First-principles data

Task: estimate the optB88-vdW//rev-vdW-DF2 result for H2O* → OH* + H* on Ir(211) precovered with 14.6 F/nm² (supercell area of 1.09 nm²) (remark: the same calculation in rev-vdW-DF2 missed its lab check on clean surfaces' barriers; the layer has a lower arrangement that the search missed; the barrier may be too high, as the path starts above the reactants' lowest state; the layer rearranges into a higher form than its reference, and a lower one may exist).
Answer: forward activation barrier from the adsorbed reactant 2.65 eV, TS energy vs. gas-phase reactant 0.80 eV and ΔΔE_TS (covered − clean, each vs. gas phase) 0.88 eV

Task: estimate the HSE result for V_O + H near the interface of a-HfO2 on a-SiO2 (model 2) (in the amorphous HfO2, 1.0 Å away from interface 1) (remark: one site in one model; a lower structure may be missing; the passivant doesn't stay bonded at the defect; a nearby site is lower; a lower state of another sort isn't counted; its depth differs with its charge; not checked against measurements).
Answer: Eb (positive if bound) vs. interstitial H 5.0 Å into amorphous HfO2, EF at the valence band maximum of amorphous HfO2 -0.02 eV and binding energy of H relative to interstitial H at 5.0 Å into the amorphous HfO2, positive for bound, EF at the a-HfO2 midgap -0.02 eV

Task: estimate the PBEsol ΔSCF on r2SCAN+rVV10 geometries result for a C atom (in C11H19O2; bonded to 4 C; one of 2 alike) of reacted 2,2,6,6-tetramethyl-3,5-heptanedione (enol) (split into C11H19O2 (on Cu) and H (on O)) on clean Cu2O(111) slab (at a coverage of 0.81/nm²) (remark: not checked against measurements; another termination may be more stable; the surface is metastable, as it has a lower form; includes a rearrangement of the slab; other products may be lower).
Answer: core-level C 1s binding-energy shift (relative to C bonded to 4 C in gaseous Hthd, a mean over 2 such atoms) -0.31 eV

Q: What does RPBE//rev-vdW-DF2 give for the reaction Zn(hfac)* → Zn* + hfac* on Cu(111) (hfac: hexafluoroacetylacetonate) (remark: only an estimate, as no saddle converged)?
A: The forward activation barrier from the adsorbed reactant is 2.58 eV.

Task: estimate the PBEsol on HSE06 geometries result for the complex formed by a gallium dopant on a silicon site and a vanadium dopant on a silicon site in 4H-SiC (4H polytype, charge -1, spin 1/2, on the hexagonal site of Si and the quasi-cubic site of Si, about Cs symmetry, nucleus: Si with 4 C at 1.85 to 1.90 Å, 3.11 Å from the atom with the most spin, mean of 2 alike).
Answer: atomic spin population (Voronoi partitioning) 0.011 electrons

Task: estimate the TASK result for interstitial O near the a-Al2O3/a-SiO2 interface (within amorphous Al2O3, 2.0 Å off interface 1, attached to 3 Al in charge state q = +2, to 4 Al in charge state q = -2) (remark: one site in one model; a metastable level in HSE06; the glass itself may hold the carrier; includes a wider rearrangement of the stack; the defect moves or rebonds away from this site; not converged with the cell's size; the same calculation in HSE06 missed its lab check).
Answer: thermodynamic transition level ε(+1/0) relative to the valence band maximum of amorphous Al2O3 0.39 eV and thermodynamic transition level ε(0/-1) relative to the valence band maximum of amorphous Al2O3 0.33 eV

Q: What does HSE06 on r2SCAN geometries give for an O atom (bonded to 3 In and 1 Ga at 1.89 to 2.37 Å) in a-In–Ga–Zn–O with cation ratio In:Ga:Zn = 3:2:1 (no defects, quench #7) (remark: such values missed their lab check; a learned potential made the glass)?
A: The C_Q(¹⁷O) is 3.86 MHz.

Task: estimate the PBE0-D3(BJ)//ωB97X-D3(BJ) result for gaseous CoOCl2.
Answer: energy of the sextet relative to the quartet 21.6 kJ/mol

Q: What does RPBE give for an O₂Ge≡Ge• centre near the GeO2/Ge(001) interface, model 2 (1.1 Å into the amorphous GeO2 from interface 1, total charge 0, reaction: Ge-H + H′2 → Ge-H′ + HH′) (remark: one path at one site in one model; not checked against measurements)?
A: The ETS − EIS is 2.70 eV, the reverse activation energy is 2.12 eV and the reaction energy is 0.58 eV.

Task: estimate the rev-vdW-DF2 result for CH3NH2_ads → CH3NH_ads + H_ads on aluminum-terminated Ni2Al3(10-11) (remark: this method missed its lab check).
Answer: forward activation barrier from the adsorbed reactant 0.81 eV and TS energy vs. gas-phase reactant -0.50 eV

Task: estimate the r²SCAN result for GaN:Zn,Si (16.7 and 16.7 cat%, respectively), layered hexagonal structure with the layers fixed flat (lattice-matched in plane to wurtzite (0001), biaxially strained by +2%, one SQS supercell (Ga32Zn8Si8N48)) (remark: not checked against measurements).
Answer: energy relative to the wz film 480.1 meV per formula unit

Task: estimate the HSE result for a mercury dopant on a gallium site in GaN (net charge +1, S = 1 spin state, roughly Cs-symmetric).
Answer: net spin magnetization summed over all Ga sites -0.04 electrons, net spin magnetization summed over all Hg sites 0.15 electrons and net spin magnetization summed over all N sites 1.89 electrons

Task: estimate the r²SCAN result for the V_N–C complex in cubic WN (space group Pm-3m) (C coordinated by 4 W, vacancy formation energy included, C from CH4 releasing H2, removed N referenced to elemental N) (remark: not checked against measurements).
Answer: solution energy E_sol excluding zero-point energy 3.49 eV and zero-point-corrected energy of solution ΔE_sol 2.95 eV

Task: estimate the r2SCAN+rVV10 result for the ligand transfer F* + SOCl2 → Cl* + SOFCl, which hands Cl to a top Sc atom (originally bonded to 5 F) on fivefold-coordinated site on ScF3(100) (1.62 nm² supercell).
Answer: Bader charge on the reacting Sc atom in the transition state 2.24 e, Bader charge on the reacting F atom in the transition state -0.66 e, Bader charge on the reacting S atom in the transition state 1.93 e and Bader charge on the reacting Cl atom in the transition state -0.59 e

Task: estimate the ωB97X-V result for the product adduct in the gas-phase ligand-exchange reaction of MoH2(O)Cl2 with AlH3 to give MoH3(O)Cl and AlH2Cl (2S+1 = 1).
Answer: net Hirshfeld charge on the first reactant moiety -0.09 e

Task: estimate the r2SCAN+rVV10 result for the reaction Zr-O + CH3OH → Zr-OCH3 + H-O of one molecule with one Zr-O bond in amorphous-phase ZrO2 (single 2.01 Å bond picked for low TS energy, attacked Zr 7-fold coordinated by O, leaving O 2-fold coordinated by Zr, bond angle at that O 150°) (remark: this method missed its lab check on reaction energies; a learned potential made the glass; other bonds change too; the search is unsure in glasses with a metal; the molecule falls apart with no barrier; includes a lasting rearrangement of the glass).
Answer: E(product) − E(empty glass) − E(free molecule) -0.26 eV

Task: estimate the r2SCAN ΔSCF on HSE06+D3(BJ) geometries result for an O atom (bonded to 3 Hf at 2.09 to 2.19 Å; 3.1 Å from the defect's centre; 4.6 Å into the amorphous HfO2 from the interface) at an O vacancy (charge +2; 6.4 Å into the amorphous HfO2 from the interface) in a stack of amorphous HfO2 on monolayer WSe2 (remark: atoms' shifts narrowly missed their lab check; one small model of the interface; includes a wider rearrangement of the stack; an unsure alignment; atoms move off their sites; the defect has rebonded away from its first site).
Answer: ΔBE(O 1s) vs. the interior mean of defect-free amorphous HfO2 0.59 eV

Task: estimate the PBEsol on r2SCAN+rVV10 geometries result for perovskite-type SrTiO3 co-doped on the Ti sublattice with 1 In and 1 Nb per 8 formula units (stress-free P1 cell, most stable ordering found, pseudocubic frame with a ≤ b ≤ c) (remark: not checked against measurements).
Answer: ⟨Z*aa⟩ of Sr 2.56 e, average Born dynamical charge of Sr along b 2.53 e, ⟨Z*cc⟩ of Sr 2.57 e, ⟨Z*aa⟩ of Ti 6.63 e, average Born dynamical charge of Ti along b 6.40 e and ⟨Z*cc⟩ of Ti 6.62 e

Q: What does ωB97M-V/SMD//B3LYP-D4 give for the third intermediate in the aqueous cleavage of the Si-O bond of SiF3-OAl(OH)3⁻ (a cluster model of a silicate of Al) by HF (3 further explicit waters, etchant at 1 mol/L, associative path; at this point: adduct)?
A: The Si(central)–O(leaving) Wiberg index is 0.42, the IAO charge on the central Si atom is 2.00 e and the IAO partial charge of the leaving oxygen atom is -0.85 e.

Task: estimate the r2SCAN on HSE06 geometries result for the complex formed by a gallium dopant on an aluminum site and an aluminum vacancy in AlN (charge 0, spin 3/2, about Cs symmetry, nucleus: Ga with 4 N at 1.92 to 1.95 Å, part of the defect, 3.75 Å from the atom with the most spin).
Answer: nuclear quadrupole coupling constant (NQCC) of gallium-69 -7.66 MHz and atomic spin population (Voronoi partitioning) -0.003 electrons

Q: What does LAK on r2SCAN geometries give for Ti-substituted R3m InGaZnO4 (In-site fraction 4%, dopant density 4.9×10²⁰ cm⁻³) (crystal with separate Ga and Zn layers, neutral dopants in a periodic supercell, undoped r2SCAN lattice parameters, without SOC) (remark: the same calculation in HSE06 missed its lab check)?
A: The Moss–Burstein shift from rigid-band filling of the pure host to the same electron concentration is 0.766 eV, the optical effective mass m*_opt from rigidly filling the undoped host's conduction band with as many electrons is 0.359 m_e and the bare plasma energy for the same number of electrons in the rigid bands of the undoped host is 1.37 eV.

Task: estimate the optB88-vdW//rev-vdW-DF2 result for the reaction NiCp(NO)* → Ni(NO)* + (Cp)* on Ni/Si-terminated NiSi(111) precovered with 5.2 CH3 per nm² (1.16 nm² cell) (remark: the same calculation in rev-vdW-DF2 missed its lab check on clean surfaces' barriers; the layer rearranges into a higher form than its reference, and a lower one may exist; a lower path may have been missed).
Answer: TS energy vs. gas-phase reactant 0.81 eV

Q: What does ωB97M-V//ωB97X-D3(BJ) give for gaseous MnCp(CO)(CNMe)⁻ (anion of: carbonyl(cyclopentadienyl)(methyl isocyanide)manganese) (remark: spin-contaminated)?
A: The GS spin multiplicity is 2.

Task: estimate the r2SCAN ΔSCF on r2SCAN+rVV10 geometries result for a surface Zn atom (bonded to 4 O; 2.5 Å below the adsorbate-free surface's top heavy atom) beside the adsorbed product of the step O-AlEt2* + H2O → O-AlEt(OH)* + C2H6 (earlier: AlEt3 monomer binds at O-H and loses Et as C2H6) on amorphous InGaZnO4 with 6.9 OH groups/nm² (at a coverage of 0.86/nm²) (remark: its lab check passed, but had no case like this; one small patch, and a learned potential made the glass; the surface is metastable, as it has a lower form; its calibration, in a metal, may not carry over; the product may have lower forms).
Answer: Zn 2p3/2 core-level binding energy (CLBE, from the surface's pre-adsorption vacuum level, aligned to one measured peak) 1025.98 eV

Task: estimate the r2SCAN with half a core hole result for an O atom (neighbours Ga at 1.87 Å (which has 5 O), Zn at 2.02 Å (4 O), Ga at 2.10 Å (5 O), In at 2.25 Å (5 O)) in a-In–Ga–Zn–O with cation ratio In:Ga:Zn = 1:1:4 (pristine, quenched model 6, 1 eV broadening, energies calibrated against the measured ZnO peak) (remark: such values missed their lab check; a learned potential made the glass).
Answer: O K-edge absorption onset at a cross section of 0.25 Mb 531.98 eV, intensity-weighted mean energy of the O K-edge absorption (528–548 eV) 539.34 eV, 1st peak energy in O K-XANES (of 2 peaks) 534.3 eV and hν at the 2nd of 2 O K-edge absorption maxima 539.3 eV

Q: What does harmonic transition-state theory on RPBE//rev-vdW-DF2 give for the reaction Al(CH3)* + H* → Al* + CH4* on Al-terminated NiAl(100)?
A: The base-10 logarithm of the per-site forward rate constant in s⁻¹ at 200 °C and unit coverages is -8.0, the base-10 logarithm of the per-site forward rate constant in s⁻¹ at 300 °C and unit coverages is -4.4, the base-10 logarithm of the per-site forward rate constant in s⁻¹ at 400 °C and unit coverages is -1.8 and the log10(k_rev/s⁻¹) at 300 °C, per site at unit coverages is -1.5.

Task: estimate the HSE06-D3(BJ)//r2SCAN+rVV10 result for the reaction Cu* + Cl* + 2 CO(g) → Cu vacancy + CuCl(CO)2(g) at a top Cu atom (originally bonded to 3 Cl) on CuCl(110) (1.60 nm² supercell) (remark: not checked against measurements; the whole slab distorted, so it may not be the real surface).
Answer: overall reaction energy per removed atom 0.77 eV

Task: estimate the rev-vdW-DF2 result for an ordered monolayer of the phosphonic acid C10H6F17O3P (R-PO(OH)2 → RPO3H* + ½ H2, R = 1H,1H,2H,2H-perfluorodecyl) on bare WC(0001), ending in W (grafting density 2.73 molecules/nm², 1 per simulation cell) (remark: this kind of calculation missed its lab check).
Answer: molecular layer thickness, taken as the vertical distance from the uncoated surface's top atom to the layer's top atom, H not counted 13.2 Å

Q: What does rev-vdW-DF2 give for SiH2Cl2* → SiH2Cl* + Cl* on the Si-terminated NbSi2(10-12) surface with 7.8 CH3O/nm² preadsorbed (supercell area of 1.53 nm²) (remark: this method missed its lab check on clean surfaces' barriers; the surface itself rearranges; the layer rearranges into a higher form than its reference, and a lower one may exist; only an estimate, as no saddle converged; further bonds break past the saddle)?
A: The reverse activation barrier from the separately adsorbed products is 1.17 eV and the TS energy vs. gas-phase reactant is 1.23 eV.

Q: What does rev-vdW-DF2 give for the dissociation step *HCOOH → *HCO + *OH on Cl/Mo(321) with 7.2 Cl atoms per nm² already on the surface (supercell area of 1.11 nm²) (remark: this method missed its lab check on clean surfaces' barriers; any barrier to entering the layer is left out)?
A: The TS energy vs. gas-phase reactant is -0.61 eV.

Q: What does HSE06 on r2SCAN geometries give for an O atom (bonded to 1 In and 2 Zn; 3.03 Å from the defect) at interstitial H (charge -1; as a hydroxyl; nearest metals Zn at 2.5 Å, Zn at 2.6 Å, Zn at 2.6 Å, In at 2.7 Å and In at 2.7 Å) in amorphous In-Zn oxide (In:Zn = 1:2) (remark: such values missed their lab check; a learned potential made the glass; it may ionize in a larger cell; metals trap two of the electrons, and in HSE06 such forms are almost never as stable as charge +1; includes a lasting rearrangement of the glass)?
A: The C_Q(¹⁷O) is 3.71 MHz.

Q: What does r2SCAN+rVV10 give for the band of the Hf-O stretch of O bonded to Hf and Mo (mixed with the antisymmetric Hf-O stretch of O bonded to three Hf and Mo; Mo-O stretch of O bonded to three Hf and Mo; one mode per cell) at the reacting site before the step O-H* + O-MoO2Cl* → (O)2MoO2* + HCl (earlier: MoO2Cl2 binds at O-H and loses Cl as HCl) on hydroxylated monoclinic HfO2(-111), with 2.3 terminal OH and 2.3 bridging OH per nm² (1.3 nm² cell) (remark: such values missed their lab check in r2SCAN+rVV10; other bonds also changed, which the equation doesn't show)?
A: The vibrational frequency in the harmonic approximation is 509 1/cm and the harmonic frequency of the deuterated isotopologue (D replacing H) is 511 1/cm.